DFT results

At the r2SCAN+rVV10 on r2SCAN geometries level, cleavage through a sheet of V on Al sites in the (111) plane of Al (Fm-3m) (3.63 V per nm² or 1 per 4 primitive cells of the plane, neutral cell, cut between atomic planes 2.30 Å apart) (remark: not checked against measurements) shows a relaxed W_sep (total for the two surfaces) of 2.42 J/m².
At the DFT (r2SCAN) level, cleavage on the (0001) plane of Ti (P63/mmc) (cut between atomic planes 2.32 Å apart) (remark: not checked against measurements; in r2SCAN the structure is unstable, or nearly so, even before it's strained; r2SCAN probably overstates the clean faces' magnetism) shows a Griffith work of fracture after relaxation in a 1×1 in-plane cell (both fracture surfaces together) of 3.96 J/m², a rigid decohesion energy (sum over both surfaces, no relaxation) of 4.10 J/m², a theoretical cohesive strength for rigid-block separation of 23.6 GPa, an opening displacement at peak traction of 0.95 Å and an ideal work of separation per severed bond (no relaxation) of 0.64 eV.
At the r2SCAN+rVV10 on r2SCAN geometries level, cleavage fracture on a (111) plane decorated with Be_Cu substitutional defects in copper (Fm-3m, no. 225) (4.52 Be per nm² or 1 per 4 primitive cells of the plane, neutral cell, cut between atomic planes 2.06 Å apart) (remark: not checked against measurements) shows a relaxed W_sep (total for the two surfaces) of 3.77 J/m².
At the r2SCAN+rVV10 on r2SCAN geometries level, cleavage along the (100) plane of silicon (Fd-3m, no. 227) (cut between atomic planes 1.36 Å apart, reconstructed in a cell of 7.69 × 7.69 Å) (remark: not checked against measurements) shows an ideal work of separation to form two relaxed surfaces in the most favorable configuration found with r2SCAN of 3.20 J/m².